{"compound": "Cs4I3Cl", "space_group": "Im-3m", "method": "LDA", "remark": "doubtful: the cell and its end members may not have kept one structure", "ΔH_mix relative to CsCl (Pm-3m) and CsI (Pm-3m) [meV/atom]": 35.30}